Simulation summary

crystal; case; theory; min. W-Ru interatomic distance, d_min [Å]; QTAIM (Bader) atomic charge of the W solute [e]; grain boundary expansion relative to the clean boundary, measured along the boundary normal [Å]
W guest atoms at the symmetric (11-21)[1-100] tilt boundary of hcp Ru; dopant on Ru site, 1.19 dopant atoms/nm²; r2SCAN meta-GGA; 2.55; 0.91; 0.01